First-principles data

Within r2SCAN meta-GGA, W2RuPt [I4/mmm, #139] is found to have a lattice constant a of 3.902 Å and a lattice constant c of 7.847 Å.

Within r2SCAN meta-GGA, an aluminum-on-mercury substitution (AlHg) (site 2 of 2) in MgCd3Hg2Te6 [C2, #5] (substitution level 1/6) is found to have a lattice constant a of 6.522 Å, a lattice constant b of 19.68 Å, a lattice constant c of 6.556 Å, a mean distance from the doped site to its 4 nearest neighbours of 2.670 Å and a change in volume per atom of -0.039 %.

MgY2ScC [P4/mmm, #123] was studied in r2SCAN meta-GGA, where its lattice constant a equals 5.043 Å and its lattice constant c equals 4.531 Å.

Within r2SCAN meta-GGA, a ruthenium-on-iron substitution (Ru_Fe) in VFeIrPt [Pmmm, #47] (substitution level 1/8) (remark: doubtful) is found to have a lattice constant a of 3.722 Å, a lattice constant b of 3.821 Å, a lattice constant c of 3.884 Å, a mean distance from the doped site to its 12 nearest neighbours of 2.695 Å and a change in volume per atom of 0.392 %.

Within r2SCAN meta-GGA, Mg2Cd3STe4 [Cm, #8] is found to have a lattice constant a of 7.761 Å, a lattice constant b of 22.60 Å and a lattice constant c of 4.515 Å.

Within r2SCAN meta-GGA, Ge4Si [C2/m, #12] is found to have a lattice constant a of 13.18 Å, a lattice constant b of 3.976 Å, a lattice constant c of 9.737 Å, a density of 4.765 g/cm³, a mean distance to the nearest neighbour of 2.414 Å and a β of the conventional cell of 119.5 °.

A platinum-on-copper substitution (PtCu) (site 1 of 2) in NiCu6Zn [P4/mmm, #123] (substitution level 1/24) was studied in r2SCAN meta-GGA, where its lattice constant a equals 5.103 Å, its lattice constant c equals 3.579 Å, its mean distance from the doped site to its 12 nearest neighbours equals 2.584 Å and its change in volume per atom equals 1.280 %.

In2B2PAs3 [Cm, #8] was studied in r2SCAN meta-GGA, where its lattice constant a equals 13.73 Å, its lattice constant b equals 3.754 Å and its lattice constant c equals 6.757 Å.

A nickel-on-gold substitution (NiAu) in CaAu2Al [P6_3/mmc, #194] (25% Ni-doped) was studied in r2SCAN meta-GGA, where its lattice constant a equals 4.355 Å, its lattice constant c equals 10.00 Å, its mean distance from the doped site to its 11 nearest neighbours equals 2.918 Å and its change in volume per atom equals -1.743 %.

P substituting for As in La2AsSb [R-3m] (1 in 7) was studied in r2SCAN meta-GGA, where its lattice constant a equals 4.491 Å, its lattice constant c equals 22.16 Å, its mean distance from the doped site to its 6 nearest neighbours equals 3.089 Å and its change in volume per atom equals -0.446 %.

Within r2SCAN meta-GGA, Nb substituting for Zr (site 1 of 2) in ZrCo3B2 [R-3m] (1 in 6) is found to have a lattice constant a of 8.351 Å, a lattice constant c of 8.904 Å, a mean distance from the doped site to its 20 nearest neighbours of 2.886 Å and a change in volume per atom of -0.855 %.

MgSc2Au [P4/mmm, #123] was studied in r2SCAN meta-GGA, where its lattice constant a equals 4.767 Å and its lattice constant c equals 3.581 Å.

Within r2SCAN meta-GGA, ZrRu3C [Pm-3m, #221] is found to have a lattice constant a of 4.072 Å.

A cobalt-on-copper substitution (CoCu) in wurtzite-stannite copper zinc germanium sulfide [Pmn2_1, #31] (25% Co-doped) was studied in HSE06 hybrid DFT, where its lattice constant a equals 7.448 Å, its lattice constant b equals 6.552 Å, its lattice constant c equals 6.218 Å, its mean distance from the doped site to its 4 nearest neighbours equals 2.320 Å and its change in volume per atom equals 0.138 %.

Within r2SCAN meta-GGA, a hafnium-on-niobium substitution (HfNb) (site 2 of 2) in Ta5Nb3C8 [R-3m, #166] (11.1% Hf-doped) is found to have a lattice constant a of 3.164 Å, a lattice constant c of 62.07 Å, a mean distance from the doped site to its 6 nearest neighbours of 2.267 Å and a change in volume per atom of 0.373 %.

Within r2SCAN meta-GGA, a bismuth-on-sulfur substitution (BiS) (site 4 of 5) in MgZn7S5Te3 [Cm, #8] (substitution level 1/10) is found to have a lattice constant a of 27.40 Å, a lattice constant b of 4.082 Å, a lattice constant c of 7.062 Å, a mean distance from the doped site to its 4 nearest neighbours of 2.658 Å and a change in volume per atom of 2.830 %.